Computed values

gaseous Zr(NH2)2, name: diamidozirconium / ωB97M-V//ωB97X-D3(BJ) (remark: a ground state's spin is unsure; spin-contaminated; not a one-electron transition, so may not be a spectrum's first strong band) / Zr(5s) character of the hole left by vertical ionisation 50 % / Zr(4d) character of the hole left by vertical ionisation 46 % / √⟨r²⟩ of the orbital emptied upon vertical ionization 1.8 Å
Σ3 (112)[1-10] symmetric tilt grain boundary (coherent twin) in bcc W / LAK + Landauer transport (remark: the same calculation in r2SCAN missed its lab check) / AR 1.10 fΩ m² / ⟨R⟩, average electron reflection probability 44.5 % / Landauer conductance per unit area 0.4057 ×10¹⁵ S/m²